Calculated properties

compound	symmetry	case	theory	calculated smallest valence-to-conduction band gap at the same k-point [eV]
PtSeSO8	Cm, #8	biaxially strained by -0.8% in the (010) plane	HISS	4.683
LiIn3Sb2Te2	P-4m2, #115	-	HLE17	0.426